four-coordinate vacancy with two Sn neighbors in the polar phase of HfO$_{2}$ at a relative chemical potential Δμ(O) of −2 eV
functional: VASP (PBEsol, Makov-Payne)
remark: Fermi level 2 eV below the conduction edge
formation energy E$_{f}$: 2.77 eV

HgZnO$_{2}$ (10-10) surface in P6$_{3}$/mmc
functional: r2SCAN+rVV10
ionisation potential from a semi-local functional: 5.91 eV
EA (semi-local DFT): 4.87 eV

Ba$_{4}$Bi$_{2}$Co$_{4}$O$_{13}$ in P1
functional: r2SCAN+U
D$_{calc}$: 6.83 g/cm3

Ge2TeSeS2(001) surface in #5, another cut
functional: r2SCAN+rVV10
remark: perhaps lowered by a distortion
γ$_{surf}$: 0.55 J/m2

Ir2ZnAl in Fm-3m
functional: r2SCAN meta-GGA
cell volume per atom: 13.4 Å3/atom

GaN: the GaN(10−10) surface with 1 Mg and 1 O added, structure 563e2b
functional: our DFT code (PBEsol)
net change in energy since the start: -0.27 eV

PbMg(BO$_{3}$)$_{2}$ in R-3
functional: r2SCAN+rVV10
total magnetic moment per atom: 0.00 μ_B/atom

Tc$_{2}$P$_{3}$ in C2/m
functional: r2SCAN meta-GGA
total magnetic moment per atom: 0.00 μ_B/atom

GdIBrCl in Cmc2$_{1}$
functional: r2SCAN+rVV10
remark: the magnetic order is undecided
total magnetic moment per atom: 1.75 μ_B/atom

Y$_{3}$AlO$_{6}$ in Cmc2$_{1}$
functional: HSE06 hybrid DFT
theoretical minimum direct energy gap: 6.21 eV

tuite (tricalcium phosphate)
functional: r2SCAN meta-GGA
theoretical minimum direct energy gap: 6.30 eV

BaGeTeO$_{6}$ in P312
functional: r2SCAN+rVV10
total magnetic moment per atom: 0.00 μ_B/atom

CsSb$_{2}$F$_{7}$ in C2/c
functional: DD-r2SCANH with spin-orbit coupling
theoretical band gap: 7.75 eV

InAs–GaAs alloy (47% GaAs) doped with Zn to 10^18.5 cm⁻³, grown at 850 °C, anion share 0.6 and a hydrogen partial pressure of 10^−1 bar, with a post-growth anneal at 400 °C
functional: HSE (33% exact exchange) defect and phase energies with PBEsol corrections in mass action
chemical potential excess over saturation: -0.647 eV

Ga-doped 4H-SiC (N_Ga = 10^19.4 cm⁻³, T$_{growth}$ = 1200 °C, anion share = 1)
functional: VASP (PBEsol with hybrid band edges)
log10 of the free hole concentration p in cm⁻³: 14.76
acceptor ionization energy E$_{A}$: 0.454 eV
chemical potential excess over saturation: 1.14 eV

Si in Ge(001) at +2% strain under Te at Δμ = −0.08 eV
functional: r2SCAN meta-GGA
surface free energy: 0.229 J/m2
critical Δμ for surface clearing: -0.924 eV
distance from a phase boundary: 0.84 eV
ΔE$_{seg}$: -0.108 eV